DFT results

Zn2HfSnO6 (space group R3, No. 146) / PBEsol / me* 0.29 m0
ZrTi3O8 (space group C222), +3% uniaxial strain along [001], other dimensions held / GFN1-xTB (tight binding) (remark: doubtful) / me* 1.38 m0
HgZn7Se4S4 (space group Pm, No. 6), biaxially strained by +1% in the (001) plane / PBEsol / me* 0.11 m0
HfWO5 (space group Cm, No. 8), +1% biaxial strain parallel to (100), zero out-of-plane strain / PBEsol (remark: doubtful) / me* 0.73 m0